Calculated properties

[r2SCAN+rVV10] antipolar orthorhombic (Pbca) HfO2 with Sn on 6.25% of the cation sites, clamped to the polar phase's (111) plane at +2% biaxial strain, in its own lowest orientation, one quasi-random Hf30Sn2O64 cell: effective coordination number of Sn = 6.8, mean bond length of Sn = 2.145 Å, effective coordination number of Hf = 6.8, mean bond length of Hf = 2.150 Å, effective coordination number of O = 3.5, mean bond length of O = 2.148 Å
[HSE] HfO2 in No. 29, pair made of a La substitutional on Hf and a La substitutional on Hf (La_Hf–La_Hf), charge -1, spin 1/2, about C1 symmetry, nucleus: La with 8 O at 2.21 to 3.02 Å, part of the defect, 4.72 Å from the atom with the most spin (remark: this charge is never the stable one; the defect's images may have set the spin's place; the electron may be partly the host's own): net spin on the atom (in its Voronoi cell) = 0.009 electrons, net s spin on the atom (in its PAW sphere) = 0.001 electrons, net p spin on the atom (in its PAW sphere) = 0.006 electrons, net f spin on the atom (in its PAW sphere) = 0.001 electrons